Formula & Theory & Ti–I internuclear separation for the new bond in the first-listed product [Å] & Mayer bond order of the new Ti-I bond in the first product & Charge on Ti in the first product from Hirshfeld population analysis [e] & Length of the new hydrogen–nitrogen bond in the second reaction product [Å] & Mayer bond order of the new H-N bond in the second product \\
\hline
vapor-phase protonolysis of Ti(N(CH$_3$)$_2$)4 with HI, yielding Ti(N(CH$_3$)$_2$)3I + HN(CH$_3$)$_2$ & ωB97X-D3(BJ) & 2.63 & 0.97 & 0.41 & 1.01 & 0.98 \\